Calculated properties

With r2SCAN+rVV10, we obtain for In4As2S3 (P1) a ΔHf of -0.55 eV atom⁻¹.
With PBEsol+DMFT at 600 K with a fixed double counting, paramagnetic, we obtain for Co2Pd3ZnAl3 (No. 107) (double counting: fixed, bands: pbesol, kelvin: 600) a paramagnetic DMFT band gap of 0.0 eV, a m*/m_DFT from DMFT of 2.40, an electronic specific heat coefficient γ per formula unit from dynamical mean-field theory of 49.0 mJ/(mol K²), a DMFT long-time local moment along one axis in the paramagnetic state, maximum over sites of 0.83 μ_B and a largest DMFT instantaneous local moment m_inst along the spin quantisation axis of 1.57 μ_B.
With r2SCAN+U, we obtain for BaSrCu2O4 (P42/nnm) a ΔHf of -1.90 eV atom⁻¹.
With r2SCAN+U, we obtain for CaMnO(SeO3) (No. 148) a V/N of 15.2 A^3/atom.
With r2SCAN, we obtain for RbLu(SO4)2 (No. 13) a ΔHf of -2.25 eV atom⁻¹.
With r2SCAN, we obtain for FePtGe2 (No. 26) a shear elastic modulus of 68 GPa and a Young's modulus of 175 GPa.
With PBEsol, we obtain for NbNiC (P4/nmm) a net magnetic moment μ of 0.00 μB/atom.
Calculations on Cd2NiO3 (No. 164) with r2SCAN+U yield a net magnetic moment μ of 0.00 μB/atom.
With r2SCAN linear response, Monte Carlo, we obtain for Fe5CoGe2 (No. 224) (transition: Curie) a Curie temperature from linear-response exchange parameters of 1100 K.
With r2SCAN, we obtain for a (111) slab of Ca4Lu2Mn3Al9 (No. 5) a surface formation energy of 1.17 J/m².
With r2SCAN+U, we obtain for Lu4Cu4Mn3FeSc4O20 (No. 1) a ΔHf of -2.83 eV atom⁻¹.
With r2SCAN, we obtain for PaSc3Ir3PtSb3Te (R3m) a calculated direct gap Eg^dir of 0.36 eV.
With r2SCAN+U, we obtain for CuCoF3 (No. 2) a ΔHf of -1.94 eV atom⁻¹.
Calculations on BiSb2Se5 (P21/m) with r2SCAN+rVV10 yield a V/N of 28.5 A^3/atom.
With r2SCAN, we obtain for Ti4V7Al (No. 164) a density of 5.11 g/cm³, an energy relative to competing phases of 16 meV atom⁻¹, a cohesion energy of 4.73 eV atom⁻¹ and an electronic DOS g(EF) of 0.37 per eV per atom.
Calculations on YRuVO6 (No. 14) with r2SCAN yield a ΔHf of -2.47 eV atom⁻¹.
With r2SCAN+U, we obtain for Ag3NiNbO5 (P-1) a V/N of 13.5 A^3/atom.
With r2SCAN, we obtain for Rh24SiB23 (No. 164) a net magnetic moment μ of 0.00 μB/atom.
With r2SCAN, we obtain for PdSnF6 (No. 148) a V/N of 14.1 A^3/atom.
With r2SCAN+rVV10, we obtain for RhSbTeO6 (No. 14) a net magnetic moment μ of 0.00 μB/atom.
With r2SCAN+rVV10, we obtain for ScWAs3 (I4/mmm) a density of 7.15 g/cm³, an energy relative to competing phases of 297 meV atom⁻¹, a cohesion energy of 4.76 eV atom⁻¹ and an electronic DOS g(EF) of 0.33 per eV per atom.
Calculations on BiZn2Mn2GaTe4 (No. 31) with r2SCAN+rVV10 yield a shear elastic modulus of 18 GPa and a Young's modulus of 49 GPa.
Calculations on Sr2Ta4H13 (No. 216) with r2SCAN yield a density of 8.34 g/cm³, an energy relative to competing phases of 4 meV atom⁻¹, a cohesion energy of 3.82 eV atom⁻¹ and an electronic DOS g(EF) of 0.15 per eV per atom.
Calculations on a (001) slab of Mo2Si (No. 140) with r2SCAN yield a surface formation energy of 2.92 J/m².
With r2SCAN, we obtain for a (112) slab of Ca2CuNiN2 (No. 136) a surface formation energy of 1.23 J/m².
With PET-OMat, harmonic, on a structure that the potential relaxed and DFT didn't, we obtain for Cu3Sn2O5 (No. 1) a wavenumber of the lowest-lying q = 0 optical phonon computed with an ML potential (negative for an unstable mode) of 9 1/cm, a highest Γ-point phonon frequency without LO-TO splitting (machine-learning potential) of 694 1/cm, a lowest phonon frequency at cell-doubling wavevectors from a machine-learning potential (negative if imaginary) of -50 1/cm, a largest imaginary phonon frequency from a machine-learning potential (given as negative, 0 if none) of -50 1/cm and a maximum phonon frequency (machine-learning potential) of 708 1/cm.
Calculations on ScTiFe2 (No. 63) with PBEsol yield a V/N of 13.3 A^3/atom.
Calculations on ZrSn2O6 (No. 14) with r2SCAN+rVV10 yield a density of 6.45 g/cm³, an energy relative to competing phases of 28 meV atom⁻¹ and a cohesion energy of 5.88 eV atom⁻¹.
With G0W0 from r2SCAN, we obtain for InGeTe3 (No. 162) (start: r²SCAN) a min. Eg^dir (G0W0, r2SCAN start) of 1.39 eV and a smallest vertical gap minus band gap by single-shot GW on r2SCAN orbitals of 0.24 eV.
Calculations on ordered Cs0.875Li0.125Si (No. 205) with r2SCAN yield a ΔHf of -0.19 eV atom⁻¹.
With r2SCAN+rVV10, we obtain for vanadium monotelluride (No. 194) a density of 6.49 g/cm³, an energy relative to competing phases of 64 meV atom⁻¹ and a cohesion energy of 4.29 eV atom⁻¹.
Calculations on Ni2PdF6 (No. 136) with HSE06 yield a ΔHf of -2.11 eV atom⁻¹.